Computed values

Task: estimate the r2SCAN+rVV10 result for the reaction Ru(tmm)(CO)3 → RuC7H6O3* (in which the surface's O-H bond parts; Ru(tmm)(CO)3 = tricarbonyl(trimethylenemethane)ruthenium) at a full inhibitor layer of (dimethylamino)trimethylsilane (bound by SiMe3(NMe2) + H* → SiC3H9* + C2H7N; 3.1 per nm²) on hydroxyl-covered (-111) face of monoclinic-phase HfO2 with 2.3 singly coordinated and 2.3 bridging OH species per nm² (surface cell area 1.31 nm²).
Answer: reacting C-O distance at the transition state 1.43 Å and reacting O-H distance at the transition state 1.21 Å